Simulation summary

a (111) superlattice of rock-salt SrO and BaO, 2 and 2 cation planes in turn, stress-free, space group R-3m by GGA-PBEsol (remark: not checked against measurements) => ω_min of the optical phonons at Γ (32-atom cell, nonanalytic term excluded) 54 cm^-1, highest Γ-point optical phonon frequency (32-atom cell, without LO-TO splitting) 419 cm^-1
perovskite-type SrHfO3 with 1 Zn on the Hf sublattice and 1 vacancy on the O sublattice per 8 formula units, minimum-energy configuration among those examined, symmetry P1, at zero applied stress by GGA-PBEsol (remark: not checked against measurements) => ω_min of the optical phonons at Γ (39-atom cell, nonanalytic term excluded) 59 cm^-1, highest Γ-point optical phonon frequency (39-atom cell, without LO-TO splitting) 818 cm^-1